Computed values

compound; symmetry; method; result
Y3NiGa3Sn2; P-62m, No. 189; r²SCAN; "Y 4d electron count per atom (filled states) 2.1; occupied Y 4d band center relative to the Fermi level -2.48 eV; Ni 3d electron count per atom (filled states) 8.8; occupied Ni 3d band center relative to the Fermi level -2.12 eV; Ga 4s electron count per atom (filled states) 1.1; occupied Ga 4s band center relative to the Fermi level -6.62 eV"
Gd3Ni2; C2/m, No. 12; r²SCAN; "average Bader volume of Gd 23.2 Å3; average Bader volume of Ni 22.9 Å3"
FrAtBr2; R-3m, No. 166; HSE; theoretical band-gap energy 2.6 eV
LaZnFeTiO6; Pc, No. 7; r2SCAN+U; E_f -2.7 eV per atom
NbPt5Al; P4/mmm, No. 123; r²SCAN; "unscreened free-carrier plasma energy ħω_p 3.20 eV; unscreened plasma energy (minimum over polarisation directions) 2.32 eV; lowest plasmon frequency 22.08 eV; solar-weighted absorptance of an optically thick sample 41 %; daylight transmittance of a 10 nm film 11 %; hyperbolic window width 0.00 eV"
Pb3Mn5V2O16; P-3m1; r2SCAN+U; vanadium site moment 0.07 μ_B
Pd6Au2B; Fm-3m, No. 225; r²SCAN; DOS at EF with SOC 0.29 per eV per atom
TiPdCd; P4/nmm; r²SCAN; "absorption cross section per particle volume (C_abs/V) for a small sphere immersed in water, 400 to 700 nm 16 μm²/μm³; absorption cross section per particle volume (C_abs/V) for a small sphere immersed in water, 700 to 1350 nm 4.3 μm²/μm³"
Au4In3Ga4; Immm; r²SCAN; "Au 5d electron count per atom (filled states) 9.5; occupied Au 5d band center relative to the Fermi level -5.21 eV; In 5s electron count per atom (filled states) 1.4; occupied In 5s band center relative to the Fermi level -4.67 eV; In 5p electron count per atom (filled states) 1.7; occupied In 5p band center relative to the Fermi level -4.16 eV"
ordered Sr0.5Ca0.5Ga2; Imm2, No. 44; r²SCAN; "minimum Ga–Ga interatomic distance 2.64 Å; NN Ca–Ga separation 3.08 Å; NN Sr–Ga separation 3.15 Å"
LaCeVN4; Cmcm, No. 63; r²SCAN; "La 5d electron count per atom (filled states) 1.3; occupied La 5d band center relative to the Fermi level -3.07 eV; La 4f electron count per atom (filled states) 0.2; occupied La 4f band center relative to the Fermi level -2.04 eV; Ce 5d electron count per atom (filled states) 1.6; occupied Ce 5d band center relative to the Fermi level -2.93 eV"
Hf2ZnGe2; C2/m, No. 12; r²SCAN; "imaginary part of the interband dielectric function at 3 eV 17; imaginary part of the interband dielectric function at 5 eV 12"
LiMn2SnO6; P1, No. 1; r2SCAN+U; "average partial charge on lithium by Bader partitioning 0.91 e; average partial charge on manganese by Bader partitioning 1.93 e; average partial charge on tin by Bader partitioning 2.53 e; average partial charge on oxygen by Bader partitioning -1.22 e"
CrSCl; R3m, No. 160; r2SCAN+rVV10 shifted to the HSE06 gap; "lowest photon energy with direct absorption coefficient α_dir ≥ 1 μm⁻¹ 3.27 eV; theoretical blueshift of the absorption onset from the bandgap 0.47 eV; lowest photon energy with direct absorption coefficient α_dir ≥ 10 μm⁻¹ 3.45 eV; direct-transition absorption coefficient α(589 nm) 0.00 per μm; ideal solar cell efficiency for a 0.5 μm thick absorber with direct absorption only 2.0 %"
ScTiAu4Al2; P4/mmm, No. 123; r²SCAN; "absorption cross section per particle volume (C_abs/V) for a small sphere immersed in water, 400 to 700 nm 15 μm²/μm³; absorption cross section per particle volume (C_abs/V) for a small sphere immersed in water, 700 to 1350 nm 6.1 μm²/μm³"
La4ZnSe3; I4/mmm; r2SCAN+rVV10; bulk modulus 67 GPa
Fe2Ti3P6O24Te; P1, No. 1; r2SCAN+U; "electric field gradient (EFG) Vzz at tellurium nuclei -8.42 ×10²¹ V/m²; electric field gradient asymmetry η at the tellurium nucleus 0.21"
YbNi; Pnma, No. 62; r²SCAN; "electric field gradient (EFG) Vzz at nickel nuclei 2.22 ×10²¹ V/m²; electric field gradient asymmetry η at the nickel nucleus 0.10; absolute value of the nuclear quadrupole coupling constant of nickel 8.69 MHz; Ni NQR frequency ν_NQR (highest line) 4.35 MHz"
NiAs2O4; P42/mbc, No. 135; r2SCAN+U shifted to the HSE06 gap; "long-wavelength refractive index 2.00; high-frequency dielectric constant ε∞ 3.98; index of refraction at 589 nm 2.05; long-wavelength birefringence 0.084; birefringence at 589 nm 0.093; reciprocal dispersive power 26"
TiMo3Fe8; P3m1; r²SCAN; "average partial charge on titanium by Bader partitioning 1.40 e; average partial charge on molybdenum by Bader partitioning 0.21 e; average partial charge on iron by Bader partitioning -0.25 e"
AgW3O9F; Cc, No. 9; r²SCAN; "m* of holes at 19° from the c-axis 3.9 m_e; hole effective mass along [010] 5.1 m_e; m* of holes at 19° from the normal to (100) 7.4 m_e"
Tl3Se2S; Immm, No. 71; r2SCAN+rVV10; "Tl-6s N(EF) per eV per Tl atom 0.24; Tl-6p N(EF) per eV per Tl atom 0.087; Se-4p N(EF) per eV per Se atom 0.42; S-3p N(EF) per eV per S atom 0.35"
Nb10Mo; C2/m; r²SCAN; "average Bader volume of Nb 17.6 Å3; average Bader volume of Mo 19.6 Å3"
KBi3O4I2; Amm2, No. 38; r²SCAN; "O 2p electron count per atom (filled states) 5.0; occupied O 2p band center relative to the valence band maximum -2.70 eV; I 5p electron count per atom (filled states) 5.5; occupied I 5p band center relative to the valence band maximum -1.24 eV"
La2Pd2Zn; P4/mbm, No. 127; r²SCAN; "hyperbolic window width 0.00 eV; mean imaginary part of the interband dielectric function from 800 to 2500 nm 42"
Cu3Au-type Mg3In; -; r²SCAN; "NN Mg–In separation 3.16 Å; minimum Mg–Mg interatomic distance 3.16 Å"
ordered PbTe0.75S0.25; P4/mmm, No. 123; r2SCAN+rVV10; "ab-plane effective electron mass 0.24 m_e; c-axis electron effective mass 0.16 m_e"
C6H9FO4; P212121, No. 19; HSE; theoretical band-gap energy 6.0 eV
CoRhPt2; P4mm, No. 99; r²SCAN; "R(450 nm) 68 %; R(550 nm) 73 %; R(633 nm) 76 %; R(650 nm) 76 %"
Zr4GeC3; P63/mmc; r²SCAN; "Zr-4d N(EF) per eV per Zr atom 0.34; Ge-4s N(EF) per eV per Ge atom 0.012; Ge-4p N(EF) per eV per Ge atom 0.21; C-2p N(EF) per eV per C atom 0.072"
GaGeI; Cmcm; r2SCAN+rVV10; cell volume per atom 30 A^3/atom
Ba2La3NpN6; C2/m; r²SCAN; "average partial charge on barium by Bader partitioning 1.30 e; average partial charge on lanthanum by Bader partitioning 1.68 e; average partial charge on neptunium by Bader partitioning 2.22 e; average partial charge on nitrogen by Bader partitioning -1.65 e"